{"compound": "Zn3Sc", "space_group": "P63/mmc, no. 194", "method": "DFT (PBE)", "DOS within ~0.4 eV of EF [states/eV per atom]": 0.487}
{"compound": "Fe2AsI", "space_group": "P4mm, no. 99", "system": "Sn_As defect, 25% Sn", "method": "DFT-LDA", "DOS within ~0.4 eV of EF [states/eV per atom]": 0.740, "degree of spin polarisation around EF [%]": -9.17, "total spin moment ms of the cell [μ_B]": 18.16, "highest spin magnetic moment among all atomic sites [μ_B]": 2.198}